First-principles data

| Formula | Space group | System | Functional | Remark | Result |
|---|---|---|---|---|---|
| MgTiRh4Zn2 | P4/mmm | - | SCAN | - | near-Fermi-level density of states (DOS, window half-width ≈ 0.2 eV) 0.350 states/eV per atom |
| GeSbTe3 | R3m | - | hybrid DFT (HSE06) | - | near-Fermi-level density of states (DOS, window half-width ≈ 0.2 eV) 0.461 states/eV per atom |
| Cu2Au3Ge | Cmmm | on the lattice of Cu2Au3Sn | BEEF-vdW | - | near-Fermi-level density of states (DOS, window half-width ≈ 0.2 eV) 0.329 states/eV per atom |
| Se₄Sn₃Zn | R-3m, No. 166 | - | vdW-DF-cx | - | near-Fermi-level density of states (DOS, window half-width ≈ 0.2 eV) 0.086 states/eV per atom |
| Ta₅W₃ | R32, No. 155 | uniaxially strained by +1% along [0001] | DFT (r2SCAN) | - | near-Fermi-level density of states (DOS, window half-width ≈ 0.2 eV) 1.016 states/eV per atom |
| Zn2GaGe | Pmma | - | DFT (r2SCAN) | doubtful: it relaxed to a cell whose proportions differ from the given one's by over 8% | near-Fermi-level density of states (DOS, window half-width ≈ 0.2 eV) 0.347 states/eV per atom |
| HfFe4Zr | F-43m | -2% uniaxial strain along [001] | GAM | - | near-Fermi-level density of states (DOS, window half-width ≈ 0.2 eV) 0.555 states/eV per atom; spin polarisation in the vicinity of the Fermi level -0.31 %; max. atomic spin moment m_s 2.194 Bohr magnetons |
| Au₅Pd₄ | C2/m, No. 12 | - | DFT-PBEsol | - | near-Fermi-level density of states (DOS, window half-width ≈ 0.2 eV) 0.567 states/eV per atom |
| GeSi₃Sr₂Zn₄ | P-4m2, No. 115 | - | hybrid DFT (HSE06) | - | near-Fermi-level density of states (DOS, window half-width ≈ 0.2 eV) 0.160 states/eV per atom |
| Pt6GaSn | Fm-3m | at 12 GPa | DFT-PBEsol | - | near-Fermi-level density of states (DOS, window half-width ≈ 0.2 eV) 0.460 states/eV per atom |
| AgPd2Sn4 | R-3m | on the lattice of AgCu2Sn4 | DFT-PBEsol | doubtful | near-Fermi-level density of states (DOS, window half-width ≈ 0.2 eV) 0.337 states/eV per atom |
| FeGaV | I4mm, No. 107 | - | HSEsol | - | near-Fermi-level density of states (DOS, window half-width ≈ 0.2 eV) 0.263 states/eV per atom; average Fermi velocity 3.322 10⁵ m/s; Voigt–Reuss–Hill shear modulus 91.56 GPa; modulus of elasticity (Hill average) 241.7 GPa; c11 399.2 GPa; c12 126.3 GPa |
| AlCo₂Nd₂ | Immm, No. 71 | P = 5 GPa | BEEF-vdW | - | near-Fermi-level density of states (DOS, window half-width ≈ 0.2 eV) 1.488 states/eV per atom; spin polarisation in the vicinity of the Fermi level 51.18 %; max. atomic spin moment m_s 3.092 Bohr magnetons |
| CoIr₃ | I4/mmm, No. 139 | uniaxially strained by +2% along [001] | DFT (r2SCAN) | - | near-Fermi-level density of states (DOS, window half-width ≈ 0.2 eV) 0.887 states/eV per atom; average Fermi velocity 4.440 10⁵ m/s; spin polarisation in the vicinity of the Fermi level -22.99 %; max. atomic spin moment m_s 1.997 Bohr magnetons |
| Sc2Ag2Cu2InSn | P-4m2 | - | r2SCAN+SOC | - | near-Fermi-level density of states (DOS, window half-width ≈ 0.2 eV) 0.224 states/eV per atom |
| C₂Ge₃Si₃ | Pm, No. 6 | under biaxial strain of +1.5% in the (001) plane | SCAN+rVV10 | - | near-Fermi-level density of states (DOS, window half-width ≈ 0.2 eV) 0.127 states/eV per atom |